DFT results

Task: estimate the HSE06 ΔSCF on r²SCAN+rVV10 geometries result for a surface O atom (bonded to Si, and to Hf of the adsorbate; 0.4 Å below the adsorbate-free surface's top heavy atom) beside the adsorbed product of the step Hf-O-H* + ZrCl4 → Hf-O-ZrCl3* + HCl (earlier: HfCl4 binds at O-H and loses Cl as HCl, then H2O replaces the grafted group's Cl with OH, releasing HCl (three times)) on low-cristobalite SiO2 (101) facet terminated by single silanols at 4.9/nm² (at a coverage of 0.61/nm²) (remark: its lab check passed, but had no case like this; the product may have lower forms).
Answer: binding energy E_b of the oxygen 1s level with respect to the vacuum level of the surface without adsorbates (calibrated to one measured line) 537.37 eV and oxygen 1s core-electron binding energy shift (ΔCEBE) from the same level in the substrate -0.58 eV

Task: estimate the RPBE on rescaled r²SCAN geometries result for interstitial H paired with interstitial N in aluminium (Al) [Fm-3m, #225] (supercell, N_sites = 108) (remark: not checked against measurements; takes r2SCAN's k-mesh correction, which is too large for this functional; only an order of magnitude, with no vibrational entropy).
Answer: common logarithm of the equilibrium pair formation constant at 100 °C (pairs over the product of unbound solutes, each normalised per host atom, at infinite dilution) 2.4 and common logarithm of the equilibrium pair formation constant at 400 °C (pairs over the product of unbound solutes, each normalised per host atom, at infinite dilution) 1.8

Q: What does HSE06 ΔSCF give for a Hf atom (bonded to 5 O at 2.02 to 2.34 Å and 1 Hf at 3.43 Å; 1.9 Å from the defect's centre; 2.2 Å into the amorphous HfO2 from the interface) at an O vacancy (charge 0; 3.1 Å into the amorphous HfO2 from the interface) in a stack of non-crystalline HfO2 layer over a non-crystalline Al2O3 underlayer (remark: atoms' shifts narrowly missed their lab check; one small model of the interface; the frozen core made Hf's shifts 21% too large in test molecules)?
A: The ΔE_B(Hf 4f) referenced to the average line position inside the a-HfO2 layer without the defect is -0.07 eV.

Q: What does r²SCAN+rVV10 give for monoclinic P21/c ZrO2 with 12.5% cation-site B doping and 3.12% of O sites vacant for charge compensation (zero external stress, random alloy modelled by one Zr28B4O62 SQS) (remark: not checked against measurements)?
A: The Hill-averaged bulk modulus is 179 GPa and the Hill shear modulus, G_H is 80 GPa.

Q: What does optB86b-vdW give for R_h^h-stacked bilayer WS2 (AbA AbA) (with +2% biaxial strain applied, stacking notation starts at the bottom, capitals mark anions) (remark: not checked against measurements; sensitive to the choice of valence shells)?
A: The energy measured from that of the AbA BcB registry is 70.99 meV per unit cell and the distance from the top atomic plane of the lower layer to the bottom atomic plane of the upper layer is 3.654 angstrom.

Q: What does scalar-relativistic MP2 give for an isolated pair of neutral Li and C atoms (lowest electronic state found, head-on collision, by centre-of-mass energy) (remark: not checked against measurements)?
A: The distance of closest approach at 1 eV is 1.272 angstrom, the distance of closest approach at 3 eV is 1.177 angstrom, the distance of closest approach at 10 eV is 0.926 angstrom, the distance of closest approach at 30 eV is 0.641 angstrom, the distance of closest approach at 100 eV is 0.4194 angstrom and the distance of closest approach at 300 eV is 0.2665 angstrom.

Task: estimate the r²SCAN-D4//ωB97X-D3(BJ) result for the reaction As(NH2)(g) + e⁻ → As(g) + NH2⁺(g) + 2e⁻ (remark: not checked against measurements; a ground state's spin is unsure).
Answer: thermodynamic energy threshold E_thr at 0 K 13.68 eV

Task: estimate the RPBE//PBE0-D3(BJ) result for the gas-phase reaction AlH2(EtCp) → AlH + EtCpH (EtCpH: 1-ethylcyclopentadiene) (remark: not checked against measurements).
Answer: ΔH_r(T = 298 K) 169.3 kJ mol⁻¹

Q: What does r²SCAN-D4//PBE0-D3(BJ) give for the gas-phase reaction BiH2(OMe) → BiH3 + HCHO (remark: not checked against measurements)?
A: The enthalpy of activation, ΔH‡, at T = 298 K for one step is 201.9 kJ mol⁻¹.

Task: estimate the a collision-limit estimate on ωB97M-V//PBE0-D3(BJ) result for the gas-phase reaction MoOCl4 → MoOCl3 + Cl (remark: not checked against measurements).
Answer: log10 of the upper limit to the high-pressure-limit rate constant (s⁻¹) at 200 °C -1.8, log10 of the upper limit to the high-pressure-limit rate constant (s⁻¹) at 300 °C 1.6 and log10 of the upper limit to the high-pressure-limit rate constant (s⁻¹) at 400 °C 4.0

Task: estimate the optB88-vdW//r²SCAN+rVV10 result for the reaction Mo(cht)(CO)3 → Mo(cht)(CO)2* + CO* (Mo(cht)(CO)3 = tricarbonyl(cycloheptatriene)molybdenum) at a full inhibitor layer of bis(dimethylamino)dimethylsilane (bound by SiMe2(NMe2)2 → SiC4H12N* + C2H6N*; 1.3 per nm²) on clean W(110) surface (slab cell with a surface area of 1.48 nm²) (remark: not checked against measurements; a spectator ligand has slipped on or left its metal; the inhibitors move aside, over an unknown barrier).
Answer: reaction energy from the separated reactants to the adsorbed products -1.91 eV

Task: estimate the PBEsol on rescaled r²SCAN geometries (VASP) result for bismuth replacing antimony at the intrinsic stacking fault on the (111) plane in indium monoantimonide (InSb) [F-43m, #216] (net charge 0, measured from its energy on the bulk site) (remark: not checked against measurements).
Answer: relative energy of the site in a hexagonally stacked layer 0.5 Å from the fault centre towards the anion-terminated face -0.002 eV and segregation energy in a hexagonally stacked layer 3.3 Å from the fault centre towards the cation face -0.005 eV

Task: estimate the r²SCAN-D4/SMD//B3LYP-D4 result for aqueous Ge-Si scission with HF2⁻ as the etching species (Ge(OH)3-SiH3 cluster for SiGe) (plus 3 explicit H2O, etchant conc. 1 M, proceeding associatively) (remark: this method missed its lab check; the change with temperature is unreliable; ωB97M-V's barriers for Ge and SiGe are far above those from measured etch rates).
Answer: log₁₀(k_TST/s⁻¹) per bond (80 °C, [etchant] = 1 M) -9.1

Task: estimate the r²SCAN ΔSCF result for C on O's site next to Ge on Ga's site in β-Ga2O3 [C2/m] (charge -1, on the O site with 4 Ga at 1.87 to 2.07 Å and the Ga site with 4 O at 1.84 to 1.87 Å, atom: C with 1 Ge at 1.82 Å and 3 Ga at 1.95 to 1.98 Å, part of the defect) (remark: such values missed their lab check; less sure, as charge may have moved towards the hole).
Answer: ΔE_B(C 1s) relative to C_i (q = +4) -11.12 eV and final-state contribution to the C 1s core-level shift relative to interstitial C in charge state +4 -1.17 eV

Task: estimate the DFT (r2SCAN) result for a V_O + NH complex near the a-SiO2/a-InGaZnO4 interface (within non-crystalline InGaZnO4, 1.2 Å from interface no. 2) (remark: one site in one model; this method missed its lab check).
Answer: N–H bond length in charge state 0 1.024 angstrom, N-H stretch harmonic vibrational frequency in the 0 charge state 3378 cm⁻¹, anharmonic N–H stretch-mode frequency at charge state 0 3217 cm⁻¹, harmonic N-D stretch wavenumber at charge state 0 2468 cm⁻¹ and anharmonic N-deuterium stretching vibrational frequency in the 0 charge state 2382 cm⁻¹

Task: estimate the PBEsol ΔSCF on r²SCAN+rVV10 geometries result for a surface Zr atom (bonded to 6 O, and to Cl of the adsorbate; 1.2 Å below the adsorbate-free surface's top heavy atom) beside reacted SiH2Cl2 (split into SiH2 (on O) and 2 × Cl (on Zr)) on hydroxylated monoclinic ZrO2 (-111) facet with 4.5 μ-OH groups per nm² (at a coverage of 0.75/nm²) (remark: its lab check passed, but had no case like this; its calibration, in a metal, may not carry over; other products may be lower; less sure for a transition metal in a compound).
Answer: binding energy E_b of the zirconium 3d5/2 level with respect to the vacuum level of the surface without adsorbates (calibrated to one measured line) 185.95 eV

Task: estimate the DFT (r2SCAN) result for a titanium self-interstitial (Ti(i)) in Al2Ti [Cmmm, #65] (in an interstitial void, not split, lowest-energy such configuration found, a axis shorter than b).
Answer: ΔV_rel, 96-site supercell 27.7 Å³

Task: estimate the rev-vdW-DF2//r²SCAN+rVV10 result for the etch step *TaO + *Cl → TaOCl(g) (the Ta is an adatom, and takes Cl from the terrace) on Ta(110) at a terrace loading of 3.3 Cl/nm² (A = 1.23 nm² per surface cell) (remark: not checked against measurements; its electronic state is in doubt; the open-shell product is less sure).
Answer: ΔE_rxn (to separated products) 5.63 eV, desorption energy of the product molecule 5.37 eV and product desorption energy from the most stable adsorption geometry found 5.80 eV

Task: estimate the r²SCAN ΔSCF on r²SCAN+rVV10 geometries result for a Cl atom (bonded to 3 Ru of the surface; one of 2 alike) of reacted PCl3 (split into ClP (on O and Ru) and 2 × Cl (on Ru)) on Ru(0001), with a quarter layer of O in hcp hollows (2×2) (coverage 0.99 per nm²) (remark: its lab check passed, but had no case like this; other products may be lower).
Answer: Cl 2p3/2 binding energy (referenced to the Fermi level, calibrated to one measured line) 198.42 eV

Q: What does DFT-LDA give for few-layer WSe2 (5 layers, AbA CaC AcA CaC AbA stacking order) (stacking notation starts at the bottom, capitals mark anions) (remark: not checked against measurements)?
A: The van der Waals gap between the facing atomic planes of layers 1 and 2 from the bottom is 3.083 angstrom, the van der Waals gap between the facing atomic planes of layers 2 and 3 from the bottom is 3.074 angstrom, the van der Waals gap between the facing atomic planes of layers 3 and 4 from the bottom is 3.074 angstrom and the van der Waals gap between the facing atomic planes of layers 4 and 5 from the bottom is 3.083 angstrom.

Q: What does DFT (r2SCAN) give for a Zn atom (bonded to 4 O; 3.11 Å from the defect) at an O vacancy (charge 0; the missing O was bonded to 1 In, 1 Ga and 1 Zn; nearest metals Ga at 1.6 Å, In at 1.8 Å, Zn at 1.9 Å, Zn at 3.1 Å and Zn at 3.1 Å) in InGaZnO4 (amorphous, low density, 5.53 g/cm³) (remark: not checked against measurements; a learned potential made the glass; includes a lasting rearrangement of the glass; with the core hole its sign may differ)?
A: The Zn 1s XPS binding energy shift (initial-state approximation) referenced to the mean of all Zn sites in the defect-free film is 0.01 eV and the initial-state zinc 1s core-electron binding energy minus that of the same atom without the defect is -0.28 eV.

Task: estimate the non-spin-polarized r²SCAN+rVV10//rev-vdW-DF2 in VASP result for SiHF* → SiF* + H* on Rh(211) (remark: the same calculation in rev-vdW-DF2 missed its lab check; these minima needn't be the lowest).
Answer: forward reaction barrier relative to the local minimum directly before the TS 0.102 eV and reverse activation energy relative to the adjacent product-side local minimum 0.485 eV

Task: estimate the r²SCAN+rVV10 result for the reaction AsH3(g) → AsH2* + H* (dissociative adsorption) at the two atoms of one dimer (bare Si and bare Si) on otherwise Br-covered Si(001)-2×1 (2.36 nm² cell).
Answer: As–Si distance for the bond formed in the reaction, in the product 2.39 angstrom and H–Si distance for the bond formed in the reaction, in the product 1.49 angstrom

Q: What does optB88-vdW//rev-vdW-DF2 give for SiCl(CH3)2 adsorbed on the Ir (111) facet (remark: the same calculation in rev-vdW-DF2 missed its lab check)?
A: The formation energy (gas-phase reference states: CH4, SiH4, HCl, H2) is -2.31 eV.